crystal	space group	system	method	ideal shear stress τ_max [GPa]	shear strain γ at the maximum of the stress–strain curve [%]
LaPrAl2O6	I-42m, no. 121	plane: (0 0 1), along: 4 1 0	DFT-r2SCAN	27.3	20
TaBeB	P-6m2, no. 187	plane: (0 1 0), along: 1 0 0	DFT-r2SCAN	44.7	25